Calculated properties

Within GGA-PBEsol, Al3AsSb2 (P3m1, trigonal) (-3% (10-10) biaxial strain) is found to have a length of lattice vector c of 10.10 Å, a mass per unit volume of 4.234 g cm⁻³, a mean nearest-neighbour (NN) spacing of 2.528 Å, a minimum distance from Sb to its nearest neighbors of 2.598 Å, a largest Sb–ligand distance in the first coordination shell of 2.619 Å and a relative change in the (10-10) interplanar spacing of 2.254 %.